Relaxed structures from a DFT study of C on Si's site next to N on C's site in SiC (P63mc)

They can include metastable forms and reference structures, such as a clean host or a free molecule. Learned potentials proposed many of the starting structures, and made any amorphous part.

A periodic cell (C200NSi199, charge +1), relaxed in r2SCAN:
400
Lattice="15.3894 0 0 -7.6947 13.3276 0 0 0 20.1543" pbc="T T T"
Si 0.002 0 0.002
Si 3.079 0.001 -0.002
Si 12.312 0 0.001
Si -1.537 2.666 0
Si 1.54 2.665 -0.001
Si 10.773 2.666 -0.001
Si -3.077 5.332 0.001
Si 0.002 5.331 0.001
Si 3.077 5.33 0
Si 9.234 5.332 -0.001
Si -4.616 8 0
Si -1.539 7.999 0.001
Si 1.538 7.997 0.001
Si 4.615 7.996 0.001
Si 7.694 7.998 0.001
Si -6.155 10.665 0.002
Si -3.078 10.665 -0.001
Si -0.002 10.663 0
Si 3.076 10.662 0.001
Si 6.155 10.662 0.003
C 0.006 0.001 1.895
C 3.082 0.003 1.892
C 6.158 0.002 1.888
C 9.236 0.002 1.888
C 12.316 0.001 1.891
C -1.534 2.666 1.891
C 1.542 2.665 1.892
C 4.62 2.667 1.888
C 7.698 2.668 1.886
C 10.776 2.668 1.889
C -3.075 5.333 1.891
C 0.003 5.331 1.893
C 3.078 5.33 1.892
C 6.158 5.333 1.888
C 9.237 5.334 1.889
C -4.614 8.001 1.891
C -1.538 8.001 1.893
C 1.539 7.997 1.892
C 4.617 7.998 1.891
C 7.697 8.001 1.891
C -6.152 10.668 1.895
C -3.077 10.666 1.892
C -0.001 10.664 1.892
C 3.078 10.663 1.891
C 6.158 10.664 1.894
Si 0.005 1.778 2.524
Si 3.082 1.78 2.521
Si 6.16 1.78 2.517
Si 9.237 1.78 2.516
Si 12.315 1.779 2.519
Si -1.536 4.444 2.521
Si 1.541 4.44 2.526
Si 4.62 4.445 2.519
Si 7.698 4.446 2.516
Si 10.776 4.445 2.519
Si -3.076 7.111 2.521
Si 0.001 7.109 2.523
Si 3.078 7.108 2.521
Si 6.158 7.111 2.519
Si 9.236 7.112 2.519
Si -4.614 9.778 2.524
Si -1.541 9.778 2.526
Si 1.539 9.775 2.521
Si 4.618 9.775 2.52
Si 7.699 9.778 2.524
Si -6.148 12.444 2.527
Si -3.074 12.443 2.521
Si 0.003 12.442 2.519
Si 3.081 12.441 2.519
Si 6.161 12.442 2.524
C 0.007 1.777 4.425
C 3.088 1.782 4.423
C 6.164 1.783 4.415
C 9.241 1.781 4.413
C 12.318 1.779 4.417
C -1.535 4.443 4.418
C 1.543 4.435 4.43
C 4.624 4.448 4.417
C 7.701 4.448 4.413
C 10.777 4.446 4.415
C -3.076 7.112 4.418
C 0 7.109 4.422
C 3.079 7.108 4.419
C 6.161 7.115 4.416
C 9.238 7.114 4.417
C -4.614 9.781 4.425
C -1.544 9.782 4.43
C 1.539 9.776 4.419
C 4.62 9.776 4.417
C 7.703 9.783 4.425
C -6.139 12.45 4.433
C -3.069 12.446 4.423
C 0.007 12.444 4.417
C 3.086 12.441 4.416
C 6.168 12.443 4.425
Si 3.099 0.013 5.05
Si 6.167 0.008 5.038
Si 9.243 0.004 5.035
Si 12.32 0.003 5.039
Si -1.534 2.667 5.04
Si 4.629 2.673 5.038
Si 7.705 2.672 5.034
Si 10.78 2.669 5.036
Si -3.074 5.334 5.038
Si 0.002 5.329 5.044
Si 3.083 5.331 5.041
Si 6.164 5.338 5.035
Si 9.24 5.336 5.036
Si -4.613 8.001 5.04
Si -1.54 8.001 5.044
Si 1.54 7.998 5.04
Si 4.619 7.998 5.038
Si 7.7 8.003 5.039
Si 0.001 10.667 5.041
Si 3.08 10.664 5.038
Si 6.159 10.664 5.04
Si 0.013 0.004 5.051
Si 1.546 2.655 5.055
Si -6.147 10.673 5.051
Si -3.084 10.675 5.055
C 6.175 0.011 6.931
C 9.25 0.004 6.925
C 12.326 0.001 6.931
C -1.529 2.664 6.932
C 4.635 2.678 6.931
C 7.71 2.675 6.924
C 10.784 2.67 6.927
C -3.072 5.335 6.929
C 0.005 5.325 6.936
C 3.082 5.327 6.932
C 6.167 5.344 6.925
C 9.243 5.34 6.927
C -4.613 8.007 6.932
C -1.543 8.005 6.936
C 1.538 7.997 6.931
C 4.618 7.997 6.929
C 7.703 8.009 6.931
C -0.002 10.669 6.932
C 3.078 10.664 6.929
C 6.155 10.662 6.931
C 0.023 -0.001 6.955
C 3.127 0.029 6.959
C 1.551 2.638 6.967
C -6.146 10.684 6.955
C -3.096 10.688 6.967
Si 1.585 0.847 7.599
Si 4.674 0.922 7.58
Si 7.72 0.9 7.553
Si 10.787 0.893 7.556
Si 13.865 0.89 7.559
Si 0.011 3.543 7.566
Si 3.09 3.549 7.559
Si 6.178 3.572 7.553
Si 9.248 3.563 7.555
Si 12.322 3.558 7.558
Si -1.535 6.222 7.56
Si 1.542 6.217 7.559
Si 4.622 6.22 7.556
Si 7.706 6.231 7.556
Si 10.78 6.227 7.558
Si -3.083 8.901 7.566
Si -0.001 8.89 7.559
Si 3.077 8.886 7.558
Si 6.155 8.885 7.558
Si 9.242 8.898 7.559
Si 7.686 11.546 7.564
Si -4.631 11.612 7.599
Si -1.538 11.565 7.559
Si 1.541 11.556 7.556
Si 4.616 11.551 7.558
N 4.853 1.026 9.349
C 7.734 0.902 9.448
C 6.187 3.583 9.448
C 10.795 0.894 9.453
C 13.879 0.887 9.457
C 0.035 3.51 9.461
C 3.105 3.511 9.451
C 9.254 3.567 9.451
C 12.329 3.557 9.455
C -1.532 6.224 9.457
C 1.546 6.209 9.454
C 4.619 6.213 9.452
C 7.71 6.238 9.453
C 10.783 6.234 9.455
C -3.099 8.938 9.461
C -0.007 8.897 9.454
C 3.074 8.883 9.454
C 6.15 8.879 9.455
C 9.246 8.911 9.457
C 4.608 11.549 9.455
C 7.668 11.536 9.464
C -1.564 11.597 9.451
C 1.533 11.557 9.452
C 1.699 0.723 9.571
C -4.681 11.773 9.571
Si 6.174 0.054 10.035
Si 4.672 2.656 10.035
Si 9.253 0.006 10.075
Si 1.584 2.616 10.106
Si -1.527 2.664 10.083
Si 7.719 2.68 10.071
Si 10.787 2.671 10.077
Si -3.071 5.336 10.079
Si 0.012 5.317 10.079
Si 3.086 5.314 10.075
Si 6.17 5.346 10.075
Si 9.245 5.342 10.077
Si -4.613 8.009 10.083
Si -1.545 8.015 10.079
Si 1.535 7.995 10.077
Si 4.609 7.989 10.077
Si 7.694 8.006 10.081
Si 6.129 10.647 10.084
Si -3.099 10.727 10.106
Si -0.012 10.678 10.075
Si 3.067 10.66 10.077
Si 9.184 10.664 10.108
Si 4.624 13.323 10.081
Si 7.671 13.285 10.108
C -5.005 13.104 10.243
C -4.683 13.29 11.727
C 6.129 0.016 11.921
C 4.616 2.635 11.921
C 9.227 0.002 11.962
C 1.527 2.663 11.97
C 7.696 2.667 11.96
C 10.773 2.666 11.966
C 13.846 2.663 11.969
C -3.079 5.331 11.967
C -0.002 5.326 11.966
C 3.075 5.321 11.96
C 6.153 5.325 11.962
C 9.234 5.332 11.966
C -1.545 7.998 11.966
C 1.533 7.994 11.964
C 4.61 7.991 11.966
C 7.688 7.991 11.968
C 10.767 7.996 11.969
C 9.213 10.646 11.977
C -3.087 10.654 11.97
C -0.011 10.666 11.96
C 3.069 10.66 11.966
C 6.143 10.655 11.972
C 4.608 13.325 11.968
C 7.67 13.318 11.977
Si 3.059 1.759 12.524
Si -3.104 12.433 12.524
Si -0.015 1.775 12.603
Si 6.156 1.778 12.584
Si 9.233 1.778 12.595
Si 12.305 1.776 12.601
Si -1.543 4.442 12.6
Si 1.535 4.443 12.598
Si 4.612 4.429 12.579
Si 7.695 4.442 12.595
Si 10.772 4.443 12.599
Si -3.081 7.106 12.6
Si -0.005 7.106 12.595
Si 3.072 7.102 12.595
Si 6.147 7.1 12.599
Si 9.229 7.104 12.601
Si -4.626 9.763 12.603
Si -1.541 9.771 12.598
Si 1.53 9.773 12.595
Si 4.603 9.766 12.602
Si 7.672 9.757 12.61
Si -6.208 12.41 12.591
Si -0.015 12.443 12.579
Si 3.066 12.436 12.599
Si 6.129 12.429 12.61
C 3.073 1.752 14.437
C -3.102 12.449 14.437
C -0.008 1.773 14.49
C 6.154 1.777 14.475
C 9.231 1.777 14.489
C 12.307 1.774 14.494
C -1.543 4.44 14.493
C 1.535 4.437 14.488
C 4.611 4.431 14.476
C 7.692 4.441 14.489
C 10.77 4.442 14.493
C -3.082 7.107 14.493
C -0.005 7.106 14.49
C 3.072 7.103 14.489
C 6.149 7.104 14.492
C 9.229 7.107 14.494
C -4.625 9.77 14.49
C -1.546 9.774 14.488
C 1.531 9.772 14.489
C 4.608 9.769 14.494
C 7.685 9.769 14.498
C -6.157 12.439 14.474
C -0.013 12.441 14.476
C 3.07 12.437 14.492
C 6.147 12.434 14.498
Si 6.143 0.001 15.093
Si 9.225 0 15.111
Si 15.38 -0.001 15.114
Si 1.538 2.657 15.098
Si 4.611 2.655 15.093
Si 7.692 2.665 15.111
Si 10.769 2.665 15.117
Si 13.844 2.665 15.119
Si -0.004 5.329 15.116
Si 3.075 5.325 15.111
Si 6.151 5.325 15.111
Si 9.23 5.329 15.117
Si 12.308 5.33 15.118
Si -1.543 7.996 15.116
Si 1.534 7.994 15.115
Si 4.61 7.992 15.118
Si 7.688 7.99 15.121
Si 10.768 7.992 15.119
Si -3.087 10.667 15.098
Si -0.007 10.664 15.111
Si 3.07 10.66 15.118
Si 6.145 10.657 15.124
Si 9.228 10.655 15.114
Si -4.622 13.326 15.101
Si 4.607 13.326 15.121
C 1.541 2.66 16.99
C 4.609 2.66 16.986
C 7.69 2.664 16.999
C 10.77 2.665 17.005
C 13.849 2.664 17.005
C -0.001 5.33 17.004
C 3.076 5.328 16.999
C 6.151 5.328 17
C 9.231 5.33 17.005
C 12.31 5.331 17.006
C -1.541 7.997 17.004
C 1.536 7.996 17.003
C 4.613 7.994 17.005
C 7.691 7.995 17.007
C 10.77 7.997 17.005
C -3.082 10.668 16.99
C -0.004 10.663 16.999
C 3.073 10.661 17.005
C 6.151 10.66 17.009
C 9.229 10.664 17
C -4.621 13.326 16.99
C -1.548 13.325 16.986
C 1.533 13.326 17
C 4.613 13.326 17.007
C 7.693 13.324 17
Si 1.537 0.887 17.63
Si 4.613 0.887 17.626
Si 7.689 0.886 17.627
Si 10.768 0.888 17.635
Si 13.848 0.887 17.636
Si 0.001 3.552 17.631
Si 3.076 3.551 17.628
Si 6.15 3.551 17.627
Si 9.23 3.553 17.634
Si 12.31 3.554 17.637
Si -1.54 6.22 17.637
Si 1.538 6.218 17.634
Si 4.614 6.217 17.635
Si 7.691 6.217 17.635
Si 10.771 6.219 17.637
Si -3.08 8.888 17.631
Si -0.002 8.886 17.634
Si 3.074 8.884 17.636
Si 6.151 8.883 17.639
Si 9.23 8.884 17.636
Si 4.612 11.549 17.639
Si 7.69 11.549 17.637
Si -4.62 11.551 17.63
Si -1.543 11.552 17.628
Si 1.535 11.55 17.635
C 1.54 0.888 19.527
C 4.616 0.889 19.524
C 7.692 0.888 19.525
C 10.772 0.888 19.531
C 13.852 0.888 19.532
C 0.003 3.553 19.528
C 3.078 3.553 19.526
C 6.153 3.553 19.525
C 9.233 3.554 19.529
C 12.313 3.554 19.532
C -1.538 6.221 19.533
C 1.539 6.22 19.53
C 4.615 6.219 19.53
C 7.694 6.22 19.531
C 10.773 6.221 19.532
C -3.078 8.889 19.528
C 0 8.886 19.53
C 3.077 8.885 19.532
C 6.154 8.885 19.534
C 9.233 8.888 19.532
C -4.617 11.552 19.527
C -1.541 11.552 19.526
C 1.537 11.551 19.53
C 4.616 11.55 19.534
C 7.694 11.551 19.532
Si 7.694 2.666 20.149
Si 6.155 0.001 20.151
Si 9.232 0 20.152
Si 4.616 2.666 20.151
Si 6.155 5.331 20.152

A periodic cell (C200NSi199, net moment 1 μB), relaxed in r2SCAN:
400
Lattice="15.3894 0 0 -7.6947 13.3276 0 0 0 20.1543" pbc="T T T"
Si 0.002 0 0.003
Si 3.079 0.001 0
Si 12.312 0 0.002
Si -1.537 2.665 0.001
Si 1.541 2.665 0
Si 10.773 2.666 -0.001
Si -3.077 5.332 0.001
Si 0.002 5.331 0
Si 3.078 5.33 -0.001
Si 9.234 5.332 -0.001
Si -4.616 7.999 0.001
Si -1.539 7.999 0
Si 1.538 7.997 0
Si 4.616 7.996 0.001
Si 7.695 7.998 0.002
Si -6.155 10.664 0.003
Si -3.078 10.665 0
Si -0.002 10.663 -0.001
Si 3.077 10.662 0.001
Si 6.156 10.662 0.004
C 0.006 0.001 1.896
C 3.082 0.003 1.893
C 6.158 0.002 1.889
C 9.237 0.002 1.888
C 12.316 0.001 1.892
C -1.534 2.666 1.892
C 1.543 2.665 1.892
C 4.62 2.667 1.889
C 7.698 2.668 1.886
C 10.777 2.667 1.889
C -3.074 5.333 1.89
C 0.004 5.331 1.892
C 3.079 5.331 1.891
C 6.158 5.333 1.888
C 9.237 5.334 1.889
C -4.614 8.001 1.892
C -1.537 8 1.892
C 1.54 7.997 1.891
C 4.618 7.998 1.89
C 7.698 8.001 1.892
C -6.152 10.668 1.896
C -3.076 10.666 1.892
C 0 10.664 1.891
C 3.079 10.663 1.89
C 6.159 10.664 1.895
Si 0.005 1.778 2.526
Si 3.083 1.779 2.525
Si 6.16 1.78 2.518
Si 9.238 1.779 2.518
Si 12.316 1.779 2.521
Si -1.536 4.444 2.522
Si 1.542 4.44 2.526
Si 4.62 4.445 2.519
Si 7.698 4.445 2.518
Si 10.776 4.445 2.52
Si -3.076 7.111 2.522
Si 0.001 7.109 2.523
Si 3.079 7.109 2.521
Si 6.159 7.111 2.52
Si 9.237 7.112 2.521
Si -4.614 9.778 2.526
Si -1.54 9.778 2.526
Si 1.54 9.775 2.521
Si 4.619 9.775 2.522
Si 7.7 9.778 2.526
Si -6.148 12.444 2.532
Si -3.074 12.443 2.525
Si 0.003 12.442 2.519
Si 3.082 12.441 2.52
Si 6.162 12.442 2.526
C 0.008 1.777 4.425
C 3.088 1.782 4.424
C 6.165 1.782 4.414
C 9.241 1.781 4.413
C 12.319 1.779 4.417
C -1.535 4.443 4.418
C 1.544 4.437 4.427
C 4.624 4.448 4.415
C 7.701 4.448 4.413
C 10.778 4.446 4.415
C -3.075 7.112 4.418
C 0.001 7.109 4.42
C 3.08 7.109 4.418
C 6.161 7.115 4.415
C 9.238 7.114 4.417
C -4.613 9.781 4.425
C -1.542 9.781 4.427
C 1.54 9.776 4.418
C 4.621 9.776 4.417
C 7.705 9.783 4.425
C -6.138 12.45 4.436
C -3.069 12.446 4.424
C 0.008 12.443 4.415
C 3.086 12.441 4.415
C 6.168 12.443 4.425
Si 6.167 0.007 5.04
Si 9.244 0.003 5.037
Si 12.321 0.002 5.041
Si -1.532 2.666 5.043
Si 4.628 2.673 5.04
Si 7.704 2.671 5.036
Si 10.78 2.669 5.038
Si -3.073 5.334 5.04
Si 0.004 5.33 5.044
Si 3.083 5.331 5.042
Si 6.163 5.338 5.037
Si 9.24 5.337 5.038
Si -4.613 8.002 5.043
Si -1.539 8.001 5.044
Si 1.54 7.998 5.041
Si 4.62 7.999 5.039
Si 7.701 8.004 5.041
Si 0.002 10.667 5.042
Si 3.081 10.664 5.039
Si 6.161 10.665 5.044
Si 0.015 0.004 5.059
Si 3.099 0.012 5.063
Si 1.547 2.656 5.058
Si -6.145 10.673 5.059
Si -3.082 10.674 5.058
C 6.177 0.01 6.928
C 9.25 0.004 6.925
C 12.325 0.001 6.931
C -1.529 2.664 6.932
C 4.635 2.679 6.928
C 7.71 2.675 6.924
C 10.784 2.67 6.928
C -3.072 5.335 6.929
C 0.005 5.326 6.935
C 3.084 5.329 6.931
C 6.167 5.344 6.925
C 9.243 5.34 6.928
C -4.613 8.006 6.932
C -1.541 8.004 6.935
C 1.539 7.997 6.931
C 4.619 7.998 6.929
C 7.702 8.009 6.931
C 0 10.669 6.931
C 3.08 10.663 6.929
C 6.157 10.663 6.932
C 0.025 0.002 6.955
C 3.128 0.029 6.968
C 1.551 2.643 6.96
C -6.142 10.683 6.955
C -3.091 10.684 6.96
Si 1.586 0.857 7.621
Si 4.675 0.922 7.587
Si 7.719 0.899 7.556
Si 10.788 0.892 7.558
Si 13.866 0.888 7.567
Si 0.013 3.543 7.567
Si 3.09 3.549 7.56
Si 6.176 3.571 7.556
Si 9.248 3.563 7.557
Si 12.323 3.557 7.56
Si -1.534 6.223 7.561
Si 1.543 6.217 7.559
Si 4.623 6.221 7.558
Si 7.705 6.231 7.558
Si 10.781 6.229 7.56
Si -3.082 8.903 7.567
Si 0 8.891 7.559
Si 3.079 8.886 7.559
Si 6.157 8.887 7.561
Si 9.24 8.899 7.567
Si 7.692 11.549 7.574
Si -4.621 11.608 7.621
Si -1.538 11.564 7.56
Si 1.543 11.556 7.558
Si 4.619 11.551 7.561
N 4.885 1.043 9.338
C 7.739 0.903 9.449
C 6.19 3.586 9.449
C 10.792 0.893 9.453
C 13.863 0.884 9.46
C 0.034 3.512 9.459
C 3.109 3.515 9.451
C 9.256 3.567 9.451
C 12.329 3.558 9.455
C -1.531 6.224 9.456
C 1.546 6.208 9.454
C 4.62 6.215 9.453
C 7.708 6.234 9.453
C 10.784 6.233 9.455
C -3.098 8.936 9.459
C -0.006 8.898 9.454
C 3.074 8.883 9.454
C 6.15 8.88 9.457
C 9.236 8.899 9.46
C 4.609 11.548 9.457
C 7.67 11.537 9.466
C -1.557 11.598 9.451
C 1.537 11.556 9.453
C 1.65 0.742 9.563
C -4.689 11.72 9.563
Si 6.175 0.056 10.034
Si 4.675 2.654 10.034
Si 9.254 0.006 10.075
Si 1.586 2.6 10.093
Si -1.526 2.657 10.081
Si 7.72 2.68 10.07
Si 10.788 2.67 10.076
Si -3.07 5.336 10.078
Si 0.012 5.313 10.077
Si 3.088 5.311 10.073
Si 6.171 5.346 10.075
Si 9.245 5.343 10.076
Si -4.618 8.012 10.081
Si -1.548 8.017 10.077
Si 1.535 7.994 10.076
Si 4.611 7.991 10.077
Si 7.696 8.005 10.08
Si -3.112 10.736 10.093
Si -0.012 10.682 10.073
Si 3.07 10.661 10.077
Si 6.139 10.653 10.084
Si 9.207 10.673 10.102
Si 4.624 13.325 10.08
Si 7.69 13.299 10.102
C -5.047 13.08 10.263
C -4.693 13.284 11.781
C 6.135 0.016 11.921
C 4.62 2.64 11.921
C 9.229 0.001 11.963
C 1.534 2.657 11.966
C 7.699 2.668 11.96
C 10.775 2.666 11.966
C 13.849 2.662 11.969
C -3.077 5.332 11.967
C -0.001 5.325 11.965
C 3.076 5.321 11.96
C 6.154 5.327 11.963
C 9.235 5.333 11.966
C -1.545 8 11.965
C 1.533 7.993 11.964
C 4.609 7.99 11.966
C 7.687 7.991 11.97
C 10.769 7.998 11.969
C 9.21 10.646 11.981
C -3.088 10.662 11.966
C -0.01 10.666 11.96
C 3.069 10.659 11.966
C 6.141 10.654 11.973
C 4.608 13.324 11.97
C 7.668 13.316 11.981
Si 3.068 1.739 12.522
Si -3.116 12.45 12.522
Si -0.008 1.767 12.598
Si 6.156 1.777 12.579
Si 9.234 1.778 12.593
Si 12.309 1.774 12.598
Si -1.541 4.439 12.597
Si 1.538 4.434 12.592
Si 4.614 4.426 12.575
Si 7.696 4.443 12.593
Si 10.773 4.443 12.597
Si -3.082 7.109 12.597
Si -0.006 7.105 12.592
Si 3.072 7.101 12.593
Si 6.148 7.102 12.597
Si 9.229 7.108 12.598
Si -4.63 9.772 12.598
Si -1.547 9.778 12.592
Si 1.529 9.773 12.593
Si 4.604 9.767 12.6
Si 7.677 9.763 12.607
Si -6.187 12.422 12.587
Si -0.016 12.445 12.575
Si 3.068 12.436 12.597
Si 6.137 12.43 12.607
C 3.074 1.752 14.442
C -3.102 12.449 14.442
C -0.007 1.771 14.491
C 6.155 1.777 14.475
C 9.231 1.777 14.489
C 12.308 1.774 14.494
C -1.542 4.44 14.492
C 1.536 4.436 14.486
C 4.612 4.43 14.475
C 7.693 4.441 14.489
C 10.77 4.442 14.492
C -3.082 7.107 14.492
C -0.006 7.105 14.489
C 3.072 7.102 14.489
C 6.149 7.103 14.493
C 9.229 7.107 14.494
C -4.625 9.771 14.491
C -1.547 9.775 14.486
C 1.53 9.772 14.489
C 4.607 9.768 14.495
C 7.683 9.767 14.499
C -6.166 12.433 14.486
C -0.014 12.442 14.475
C 3.069 12.436 14.493
C 6.144 12.433 14.499
Si 6.14 0 15.091
Si 9.224 -0.001 15.108
Si 1.539 2.654 15.095
Si 4.609 2.652 15.091
Si 7.692 2.664 15.108
Si 10.77 2.664 15.115
Si 13.847 2.663 15.116
Si -0.002 5.327 15.113
Si 3.075 5.323 15.107
Si 6.15 5.324 15.108
Si 9.231 5.33 15.115
Si 12.309 5.33 15.116
Si -1.544 7.997 15.113
Si 1.533 7.994 15.112
Si 4.61 7.991 15.116
Si 7.688 7.991 15.119
Si 10.768 7.995 15.116
Si -3.088 10.669 15.095
Si -0.009 10.664 15.107
Si 3.07 10.659 15.116
Si 6.146 10.657 15.121
Si 9.225 10.658 15.115
Si -4.628 13.322 15.099
Si 4.609 13.325 15.119
Si 7.686 13.322 15.115
C 1.541 2.66 16.992
C 4.61 2.66 16.988
C 7.691 2.664 16.999
C 10.77 2.665 17.004
C 13.849 2.663 17.005
C -0.001 5.329 17.002
C 3.076 5.327 16.999
C 6.151 5.327 17
C 9.231 5.33 17.004
C 12.31 5.331 17.005
C -1.541 7.997 17.002
C 1.536 7.995 17.002
C 4.613 7.994 17.005
C 7.691 7.994 17.008
C 10.77 7.997 17.005
C -3.082 10.667 16.992
C -0.004 10.663 16.999
C 3.073 10.661 17.005
C 6.151 10.659 17.009
C 9.229 10.66 17.005
C -4.622 13.325 16.993
C -1.548 13.325 16.988
C 1.533 13.326 17
C 4.612 13.326 17.008
C 7.69 13.325 17.005
Si 1.537 0.886 17.63
Si 4.611 0.886 17.626
Si 7.688 0.886 17.626
Si 10.768 0.887 17.634
Si 13.848 0.887 17.637
Si 0.001 3.551 17.63
Si 3.076 3.55 17.627
Si 6.15 3.55 17.626
Si 9.231 3.553 17.633
Si 12.31 3.553 17.636
Si -1.54 6.219 17.635
Si 1.538 6.218 17.632
Si 4.614 6.217 17.633
Si 7.691 6.217 17.634
Si 10.771 6.219 17.636
Si -3.08 8.888 17.63
Si -0.002 8.886 17.632
Si 3.075 8.884 17.635
Si 6.152 8.883 17.638
Si 9.23 8.884 17.637
Si 4.612 11.549 17.638
Si 7.691 11.549 17.637
Si -4.621 11.551 17.63
Si -1.544 11.552 17.627
Si 1.534 11.55 17.633
C 1.54 0.888 19.529
C 4.616 0.888 19.525
C 7.692 0.888 19.525
C 10.772 0.888 19.531
C 13.851 0.888 19.533
C 0.003 3.553 19.529
C 3.078 3.553 19.526
C 6.154 3.553 19.525
C 9.233 3.554 19.529
C 12.313 3.554 19.532
C -1.538 6.221 19.532
C 1.54 6.219 19.529
C 4.616 6.219 19.53
C 7.694 6.22 19.531
C 10.773 6.221 19.532
C -3.078 8.888 19.529
C 0 8.886 19.529
C 3.077 8.885 19.531
C 6.155 8.885 19.534
C 9.233 8.887 19.533
C -4.617 11.552 19.529
C -1.54 11.552 19.526
C 1.537 11.551 19.53
C 4.616 11.55 19.534
C 7.694 11.551 19.534
Si 7.694 2.665 20.15
Si 6.155 0 20.151
Si 9.233 0 20.152
Si 4.616 2.665 20.151
Si 6.155 5.33 20.152
